Computed values

transition-state theory on r²SCAN+rVV10 gives the reaction O-H* + Ru(cymene)(chd) → O-Ru(cymene)(chd·H)* (Ru(cymene)(chd) = (1,3-cyclohexadiene)(p-cymene)ruthenium) on amorphous Ta2O5 surface bearing 4.7 OH groups per nm² (at a gas pressure of 10 Pa, in a 1.27 nm² simulation cell) (remark: this method missed its lab check on sticking probabilities; a lower path may exist; one patch of a glass that a learned potential made; other bonds change too; the product can fall back, so it assumes a further step that takes 1 s; the slab has a lower form) a log10 of the net turnover frequency in s⁻¹ at 150 °C, neglecting competing reactions of -6.2, a log10 of the net turnover frequency in s⁻¹ at 250 °C, neglecting competing reactions of -7.1, a log10 of the net turnover frequency in s⁻¹ at 350 °C, neglecting competing reactions of -8.6 and a log10 of the net turnover frequency in s⁻¹ at 450 °C, neglecting competing reactions of -9.8.